Simulation summary

Within r²SCAN, monoclinic Ti3O5 (C2/m, no. 12) (wavelength: 633, thickness: 10) is found to have a reflectance (633 nm) of 37 %, a plasmonic quality factor −ε1/ε2 at 633 nm of 0.00, a L* colour parameter of 59, an a* of 9, a b* of 20 and a chroma in the L*a*b* color space of 22.
monoclinic Cu2ZrTe3 (C2/m, no. 12) (wavelength: 633, thickness: 10) was studied in PBEsol, where its reflectance (633 nm) equals 43 %, its plasmonic quality factor −ε1/ε2 at 633 nm equals 0.00, its L* colour parameter equals 71, its a* equals -1, its b* equals 3 and its chroma in the L*a*b* color space equals 3.